Calculations on Cd₅HgO₆ (C2/m, no. 12) with optB88-vdW (remark: doubtful: it includes the strain energy of another functional's geometry) yield a formation energy of -1.2 eV per atom.

With BLYP, we obtain for Ca₂VO₄ (Pbam, no. 55) (ferromagnetically ordered) (remark: doubtful: it includes the strain energy of another functional's geometry) a formation energy of -3.1 eV per atom.